compound  space group  functional  remark  result
C$_{11}$H$_{11}$NO$_3$S  P$\bar{1}$, no. 2  r2SCAN+rVV10  -  distance to the convex hull 155 meV/atom; atomization energy per atom 4.99 eV per atom; mass per unit volume 1.59 g cm⁻³
CsEr$_2$Cu$_3$S$_5$ (cesium erbium copper sulfide)  Cmcm, no. 63  hybrid DFT (HSE06)  4f levels left out  calculated bandgap 2.47 eV
Mg$_2$Pd$_4$Zn$_3$ intermetallic  C2/m, no. 12  DFT (r2SCAN)  -  avg. Im ε$_{inter}$ for λ from 800 to 2500 nm 26
Zr2PdPt  Pmn21  DFT (r2SCAN)  -  avg. Im ε$_{inter}$ for λ from 800 to 2500 nm 35
Mg6Pd  Cmcm  DFT (r2SCAN)  -  spectral width of the indefinite-permittivity range 0.00 eV; avg. Im ε$_{inter}$ for λ from 800 to 2500 nm 55
Zr$_2$N$_2$Te  P6$_3$/mmc, no. 194  DFT (r2SCAN)  -  second-order elastic constant C$_{11}$ 231 GPa; second-order elastic constant C$_{12}$ 121 GPa; second-order elastic constant C$_{13}$ 85.0 GPa; second-order elastic constant C$_{33}$ 223 GPa; second-order elastic constant C$_{44}$ 73.6 GPa
Ba$_4$YU$_3$O$_{12}$ (barium yttrium uranium oxide)  C2/m, no. 12  hybrid DFT (HSE06)  -  calculated smallest direct band-gap energy E$_g$,dir 2.12 eV
NbNi6Ga  P4/mmm  DFT (r2SCAN)  -  Nb 4d orbital occupancy per atom 4.4; barycentre of the filled part of the Nb 4d band referenced to the Fermi energy -3.67 eV; Ni 3d orbital occupancy per atom 8.8; barycentre of the filled part of the Ni 3d band referenced to the Fermi energy -2.19 eV; Ga 4s orbital occupancy per atom 1.3; barycentre of the filled part of the Ga 4s band referenced to the Fermi energy -7.66 eV
K2Na3P3O10  C2/c  DFT (r2SCAN)  -  K 3p orbital occupancy per atom 6.0; mean energy of the filled potassium 3p states measured from the valence band edge -11.35 eV; P 3p orbital occupancy per atom 1.1; mean energy of the filled phosphorus 3p states measured from the valence band edge -5.05 eV; O 2p orbital occupancy per atom 5.1; mean energy of the filled oxygen 2p states measured from the valence band edge -2.63 eV
1T-vanadium disulfide  -  r2SCAN+rVV10  -  ρλ along the worst axis 949 ×10⁻¹⁶ Ω m²; charge-current spin polarization P$_j$ 18 %
cubic cesium lead chloride  -  r2SCAN+rVV10  -  shortest Pb–Cl bond length 2.81 Å; shortest Cs–Cl bond length 3.98 Å
Sc$_6$C$_2$O  C2/m, no. 12  DFT (r2SCAN)  -  second-order elastic constant C$_{46}$ 26.0 GPa